[PBEsol ΔSCF on HSE06 geometries] all-amorphous HfO2-on-Al2O3 stack, O atom (bonded to 1 H at 0.96 Å and 2 Al at 1.89 to 1.99 Å; bonded to the added H; 2.6 Å into the amorphous Al2O3 from the interface) at interstitial H (charge +1; 1.9 Å into the amorphous Al2O3 from the interface) in a stack (remark: atoms' shifts narrowly missed their lab check; one small model of the interface): O 1s chemical shift relative to the same atom in the absence of the defect = 2.52 eV, ΔEB^initial(O 1s) vs. the same atom without the defect = 2.16 eV, O 1s chemical shift due to final-state effects, relative to the same atom in the defect-free system = 0.36 eV